Rb$_{3}$Hg$_{2}$F$_{7}$ [Cmcm], H interstitial
functional: the study of a defect in HSE06 (with r2SCAN+rVV10's lattice and size correction)
H⁺ interstitial formation energy at the valence band edge with respect to gas-phase H$_{2}$ (HSE06 hybrid functional): -2.08 eV

(100)-oriented Co$_{4}$Si surface [P$\bar{1}$]
functional: r2SCAN
specific surface energy: 2.15 J m-2

ThFe$_{3}$Co$_{2}$ [P6/mmm]
functional: r2SCAN
average volume per atom: 15.1 Å³/atom

LaReB$_{4}$ [Pbam]
functional: r2SCAN+rVV10
average volume per atom: 11.3 Å³/atom

(011)-oriented CsKPd surface [Pnma]
functional: r2SCAN
specific surface energy: 0.21 J m-2

Mn$_{7}$Ni$_{8}$Al$_{5}$ [I4/mmm]
functional: r2SCAN
enthalpy of formation: -0.44 eV/atom

TiB$_{2}$O$_{5}$ [P2$_{1}$/c]
functional: r2SCAN
modulus of rigidity (G): 127 GPa
elastic modulus: 316 GPa

Hf2SnO5 [P-1]
functional: HSE06
computed minimum direct band gap: 3.04 eV

Cs$_{2}$GeF$_{6}$ [Fm$\bar{3}$m]
functional: evGW0
computed bandgap: 12.01 eV

ZnBe3Te4 [Pmn21], interstitial H
functional: r2SCAN+rVV10, against HSE06's band edges
donor ionization energy: 1.92 eV
acceptor ionization energy: 0.67 eV
ionization energy of the deepest defect level, measured from the nearer band edge: 0.67 eV
formation energy of interstitial H⁺ with the Fermi level at the valence band maximum: 1.56 eV

(112)-oriented ZrRh$_{2}$Bi surface [I4/mmm]
functional: PBEsol
electron work function: 4.10 eV

(311)-oriented Ti$_{7}$Ta$_{2}$O$_{7}$N$_{2}$ surface [Amm2]
functional: r2SCAN
specific surface energy: 1.97 J m-2